Calculated properties

Within r2SCAN+rVV10, the ligand transfer F* + SiHCl(CH3)2 → H* + SiFCl(CH3)2, which hands H to a top Li atom (originally bonded to 5 F) on LiF (100) surface (1.18 nm² surface cell) (remark: the saddle may be that of another motion) is found to have a Bader charge of the reacting Li at the TS of 0.90 e, a Bader charge of the reacting F at the TS of -0.92 e, a Bader charge of the reacting Si at the TS of 3.05 e and a Bader charge of the reacting H at the TS of -0.80 e.